First-principles data

Calculations on the reaction 1/2 H2(g) → H(surface) on bixbyite In2O3(111) slab with 6.8 H adatoms per nm² on its originally bare surface (1.78 nm² surface cell) with rev-vdW-DF2//r2SCAN+rVV10 (remark: not checked against measurements; a rebuilt layer, which a real surface needn't reach; electrons probably enter the slab's conduction band, so it's sensitive to the cell and method) yield a mean ΔE_rxn from zero up to this coverage of -0.37 eV and an interval-averaged reaction energy (coverage from 4.5/nm² to the current coverage) of -0.36 eV.

Calculations on bulk AlP (F-43m) in which 1.56% of the aluminum sites are occupied by beryllium (impurity density 3.8×10²⁰ cm⁻³) (neutral dopants on a regular lattice, r2SCAN cell of the dopant-free crystal, SOC off) with HSE06 on r2SCAN geometries (remark: this method missed its lab check) yield an optical effective mass m*_opt (undoped host, rigid bands, same hole concentration) of 0.603 m₀ and an unscreened plasma frequency ħω_p (rigid-band model of the undoped host, same hole density) of 0.932 eV.

Calculations on carbon replacing silicon next to hafnium replacing silicon in α-quartz O2Si (P3_221) (charge +1, spin 1/2, about C1 symmetry, nucleus: C with 3 O at 1.25 to 1.30 Å, part of the defect, 2.6 Å from the atom with the most spin) with r2SCAN on HSE06 geometries (remark: in a test radical the isotropic part was over 25% off the all-electron value) yield a ¹³C Fermi contact term a of -0.37 MHz and a b(¹³C) (where A∥ = a + 2b) of 1.02 MHz.

With r2SCAN+rVV10, we obtain for an interstitial platinum atom in Ge4S3Se (P-1) (alloy with an ordered atomic arrangement) a Bader charge on Pt for defect charge state q = +2 of -0.29 e and a Bader charge on Pt for defect charge state q = 0 of -0.38 e.

Calculations on the surface reaction CF3C(O)2CHC(CF3)O* → hfac* + O* on iridium (100) (hfac: hexafluoroacetylacetonate) with optB88-vdW//rev-vdW-DF2 (remark: the same calculation in rev-vdW-DF2 missed its lab check) yield an activation energy from the adsorbed reactant of 0.27 eV.

Calculations on carbon replacing oxygen next to lutetium replacing hafnium in monoclinic HfO2 (minimum-energy configuration at every charge state) with HSE06 hybrid DFT (remark: the supercell may bias an open shell's anisotropy; not checked against measurements) yield a lowest eigenvalue of the elastic dipole tensor in charge state +2, with the Fermi level at the VBM (positive for lattice expansion) of -1.9 eV, a second-largest principal value of the elastic dipole tensor P_ij at q = +2 with the Fermi level at the valence band edge (positive sign for expansion) of 8.4 eV and a P_1 in the +2 charge state for E_F = E_v (elastic dipole principal values ordered P_1 ≥ P_2 ≥ P_3, positive for dilatation of the crystal) of 10.6 eV.

With r2SCAN meta-GGA, we obtain for nitrogen replacing oxygen next to silicon replacing lanthanum in A-type La2O3 (charge +3, at a 4-fold site of O, C1 symmetry, local vibrational mode: the highest of 5, mainly a stretch of O-N) a mode kinetic energy fraction on the defect N of 0.56, a normalized kinetic energy distribution (KED) weight in the mode for a neighboring O atom 1.37 Å away from the defect's N of 0.43 and a vibration angle of the defect's N atom with respect to the c-axis of 46 deg.

Calculations on oxygen vacancy near the interface of (110)-oriented In0.5Ga0.5As with Al2O3 (0.8 Å into the amorphous Al2O3 from interface 2, the lower (110) face of In0.5Ga0.5As against Al2O3, at a site bonded to 2 Al + 1 Ga) with HSE06 hybrid DFT (remark: one site in one model; one charge is only metastable; the glass itself may hold the carrier; includes a wider rearrangement of the stack; not converged with the cell's size; this method missed its lab check) yield a vertical CTL from q = -1 to q = -2 with respect to the In0.5Ga0.5As VBM of 1.56 eV, a reorganisation energy released in charge state -2 after vertical charge transition from -1 of 0.47 eV and a total mass-weighted displacement, -1/-2 of 5.2 amu^½ Å.

With harmonic transition-state theory on RPBE//rev-vdW-DF2, we obtain for the reaction Ni(dmap)2* → Ni(CH3N(CH3)CHCH(CH3)O)(dmap)* + H* on Ni/Si-terminated NiSi(111) precovered with 7.8 Ni per nm² (1.54 nm² cell, dmap: 1-dimethylamino-2-propoxide) (remark: may be too fast, as any rise to the separated fragments isn't counted) a log10 of the forward rate constant in s⁻¹ at 200 °C of -5.4, a log10 of the forward rate constant in s⁻¹ at 300 °C of -2.2, a log10 of the forward rate constant in s⁻¹ at 400 °C of 0.0 and a log10 of the fraction of gas-phase collisions with the surface that lead to reaction at 300 °C of -12.8.

With HSE06 ΔSCF on r2SCAN+rVV10 geometries, we obtain for a surface O atom (bonded to 2 Ti, and to Si of the adsorbate; 0.1 Å above the adsorbate-free surface's top heavy atom) beside the adsorbed product of the step SiH3(NiPr2) → SiH3* + NiPr2* on bare TiO2 rutile (110) surface (coverage 0.87 × 10¹⁴ cm⁻²) (remark: its lab check passed, but had no case like this; the product may have lower forms) an O 1s core ionization energy (relative to the vacuum level of the surface with no adsorbate, calibrated using one experimental peak) of 536.89 eV and an O 1s core-level shift with respect to the substrate line of 0.75 eV.

Calculations on germanium replacing aluminum next to germanium replacing aluminum in wurtzite AlN (P6_3mc) (charge 0, atom: Ge with 3 N at 2.00 to 2.01 Å, part of the defect) with r2SCAN meta-GGA yield a net Bader charge on Ge in the ground state of 1.01 e.

With HSE06-D3(BJ)//r2SCAN+rVV10, we obtain for the reaction Zr(NMe2)4 → Zr(NMe2)3* + NMe2* (dissociative adsorption) on m-ZrO2(-111) surface, adsorbate-free (1.33 nm² supercell) (remark: not checked against measurements; other bonds change too) a reaction energy ΔE_r with respect to the isolated reactants of -3.25 eV.

With HSE06+D3(BJ)//r2SCAN+rVV10, we obtain for an isolated Mo adatom on H-terminated Si(100)-(2×1) (one H per dimer atom) (adsorbate–surface reactions permitted) (remark: the same calculation in r2SCAN+rVV10 missed its lab check; an atom lies within the surface; it reacts with the surface, and a lower structure may well be missing) an adatom adsorption energy vs. free atom, sign chosen so that positive means bound of 3.46 eV.

With r2SCAN+rVV10, we obtain for the ligand transfer F* + Al(CH3)2(OCH3) → OCH3* + AlF(CH3)2, which hands OCH3 to a top La atom (originally bonded to 9 F) on LaF3(0001) surface (1.33 nm² surface cell) a zero-point energy contribution to the adsorption energy prior to reaction of 0.06 eV.

With r2SCAN+rVV10, we obtain for the reaction H2S(g) → S(surface) + H2(g) on bare Ru(10-10) following sulfur adsorption, 4.4 × 10¹⁴ cm⁻² S added (0.92 nm² surface cell) (remark: this method missed its lab check; r2SCAN+rVV10's magnetism here may be an artefact) a mean ΔE_rxn from zero up to this coverage of -2.91 eV.

With HISS, we obtain for oxygen interstitial (O_i) in a-In-Ga-Zn-O with In:Ga:Zn = 1:1:2 (site hosting a peroxo group at defect charge 0, one O having Ga neighbors at 1.97 and 2.05 Å, its partner Ga at 1.92 Å and Zn at 1.95 Å) (remark: a learned potential made the glass; not checked against measurements, and a related check on crystals missed; a single hole may be bound too weakly; one site in one model; includes a lasting rearrangement of the glass; a lower form of another sort isn't counted) an effective Hubbard correlation energy U of the defect of -1.30 eV.